Simulation summary

amorphous In-Zn-O with In:Zn = 5:1, O atom (bonded to 4 In; 3.89 Å from the defect) at an O vacancy holding two H (charge 0; as two H on metals; the missing O was bonded to 3 In; nearest metals In at 1.8 Å, In at 2.3 Å, In at 2.4 Å, In at 3.1 Å and In at 3.3 Å) by r2SCAN (remark: not checked against measurements; a learned potential made the glass; with the core hole its sign may differ) → initial-state contribution to the O 1s binding energy shift from the average over O atoms in the defect-free film 0.45 eV, initial-state O 1s core-level binding energy shift relative to the same atom in the defect-free structure 0.05 eV
reaction Si3H8* → SiH3SiH2* + SiH3* on Ru/Si-terminated CsCl-type RuSi(110) precovered with 6.2 CO per nm², slab area 0.97 × 10⁻¹⁴ cm² per cell by rev-vdW-DF2 (remark: not checked against measurements; it may split as it lands) → reaction energy at infinite separation of the adsorbed species -1.13 eV